DFT results

1. Y3Cu4Si2(001) surface in C2/m, 23.0 Å film: HISS (remark: doubtful: it includes the strain energy of another functional's geometry) surface energy 1.29 J m-2
2. Pd4AuZn5(110) surface in P4/mmm, 4.1 Å film: PET-OMat-S (machine-learned potential) surface energy 1.10 J m-2
3. LiNbOsSn(110) surface in F-43m, 6.7 Å film: PBEsol surface energy 2.14 J m-2
4. ordered In0.2Ga0.8P(100) surface in I-4m2, 7.8 Å film: PET-OMat-S (machine-learned potential) surface energy 0.69 J m-2
5. In2AlNAs2 in P3m1, (11-20) surface, 3.9 Å film: HSEsol (remark: doubtful: it includes the strain energy of another functional's geometry) surface energy 0.45 J m-2
6. HfZrN2 in C2/m, (010) surface, 4.7 Å film: SevenNet-0 (machine-learned potential) surface energy 2.08 J m-2
7. MnP-type palladium monosilicide(110) surface in Pnma, 8.7 Å film: r²SCAN surface energy 1.40 J m-2
8. LaNi2Ga(10-10) surface in P63/mmc, 10.8 Å film: HSE06 (remark: doubtful: it includes the strain energy of another functional's geometry) surface energy 1.56 J m-2
9. ScAg2Zn(110) surface in P4mm, 4.7 Å film: PET-OMAD-S (machine-learned potential) surface energy 1.07 J m-2
10. MnFe2B(110) surface in I-4, 11.8 Å film: PET-OMat-S (machine-learned potential) surface energy 2.46 J m-2
11. strontium zinc oxide(100) surface in Pnma, 11.6 Å film: HSE06 (remark: doubtful: the cells may differ in a second way, such as a distortion that only some of them made, so their differences needn't come from the stated change) surface energy 1.14 J m-2
12. MgHg2ZnTe4(11-20) surface in R3m, 6.8 Å film: PET-MAD-S 1.6 (machine-learned potential) surface energy 0.28 J m-2
13. SmTl(110) surface in Pm-3m, 8.2 Å film: PBEsol (remark: doubtful: the cells may differ in a second way, such as a distortion that only some of them made, so their differences needn't come from the stated change) surface energy 0.70 J m-2
14. WTaAs3(100) surface in C2/m, 16.6 Å film: HSE06 (remark: doubtful: it includes the strain energy of another functional's geometry) surface energy 0.74 J m-2
15. TaNiSi(10-10) surface in P-62m, 21.2 Å film: BEEF-vdW (remark: doubtful: it includes the strain energy of another functional's geometry) surface energy 2.83 J m-2
16. Pd3AuSb8(0001) surface in R-3, 7.5 Å film: HSE06 (remark: doubtful: it includes the strain energy of another functional's geometry) surface energy 0.92 J m-2
17. Ga2Ge2O7(010) surface in C2/m, 4.3 Å film: HSE06 surface energy 1.17 J m-2
18. RbNaO(100) surface in P4/nmm, 6.1 Å film: WC (remark: doubtful: it includes the strain energy of another functional's geometry) surface energy 0.38 J m-2
19. InPS2Se2(100) surface in C2, 14.7 Å film: PBEsol surface energy 0.30 J m-2
20. HfRu2Ge(110) surface in Fm-3m, 8.8 Å film: BLYP (remark: doubtful: it includes the strain energy of another functional's geometry) surface energy 1.41 J m-2
21. TiMnRuAl(110) surface in F-43m, 4.2 Å film: MS-B86bl (remark: doubtful: it includes the strain energy of another functional's geometry) surface energy 2.10 J m-2
22. ordered Cs0.5K0.5C(010) surface in Pnma, 8.8 Å film: PBEsol surface energy 0.28 J m-2
23. NbW3Mo6(010) surface in P21/m, 8.9 Å film: PET-OMAD-S (machine-learned potential) surface energy 3.09 J m-2
24. Pd3CuGa2(110) surface in P4/mmm, 8.8 Å film: PET-OMat-S (machine-learned potential) surface energy 0.91 J m-2